Computed values

## wurtzite aluminium nitride [P6₃mc], N self-interstitial adjacent to a Sc-on-Al substitution (Nᵢ–Sc_Al), charge 0, spin 1/2, about Cs symmetry, nucleus: N with 4 Al at 1.87 to 1.90 Å, 2.74 Å from the atom with the most spin, mean of 2 alike
HSE06 hybrid DFT results
smallest-magnitude principal value of the ¹⁴N hyperfine tensor: 6.84 MHz
principal component of A(¹⁴N) with the second-largest magnitude: 6.90 MHz
¹⁴N HFC tensor principal value of greatest magnitude: 12.8 MHz
core-polarization contribution to the ¹⁴N isotropic hyperfine coupling constant: -1.72 MHz

## wurtzite gallium mononitride [P6₃mc], Ge-on-Ga substitution adjacent to a Fe-on-Ga substitution (Ge_Ga–Fe_Ga), charge +1, spin 5/2, about Cs symmetry, nucleus: N with 3 Ga at 1.94 to 1.95 Å and 1 Fe at 1.95 Å, 1.95 Å from the atom with the most spin, mean of 2 alike
HSE06 hybrid DFT results
smallest-magnitude principal value of the ¹⁴N hyperfine tensor: 3.72 MHz
principal component of A(¹⁴N) with the second-largest magnitude: 3.91 MHz
¹⁴N HFC tensor principal value of greatest magnitude: 6.88 MHz
core-polarization contribution to the ¹⁴N isotropic hyperfine coupling constant: -1.63 MHz

## β-trisilicon tetranitride [P6₃/m], Mg-on-Si substitution adjacent to a B-on-Si substitution (Mg_Si–B_Si), charge 0, spin 1/2, about C1 symmetry, nucleus: N with 1 N at 1.44 Å and 3 Si at 1.88 to 2.03 Å, 1.44 Å from the atom with the most spin
HSE06 hybrid DFT results
smallest-magnitude principal value of the ¹⁴N hyperfine tensor: 3.94 MHz
principal component of A(¹⁴N) with the second-largest magnitude: -5.93 MHz
¹⁴N HFC tensor principal value of greatest magnitude: -6.30 MHz
core-polarization contribution to the ¹⁴N isotropic hyperfine coupling constant: -1.99 MHz

## h-BN [P63/mmc], Al on B's site next to B on N's site, at the measured lattice, charge -1, spin 1/2, about Cs symmetry, nucleus: N with 2 B at 1.41 Å and 1 Al at 1.77 Å, 3.13 Å from the atom with the most spin, mean of 2 alike
HSE06 hybrid DFT results
smallest-magnitude principal value of the ¹⁴N hyperfine tensor: 4.17 MHz
principal component of A(¹⁴N) with the second-largest magnitude: 4.23 MHz
¹⁴N HFC tensor principal value of greatest magnitude: 7.12 MHz
core-polarization contribution to the ¹⁴N isotropic hyperfine coupling constant: -0.73 MHz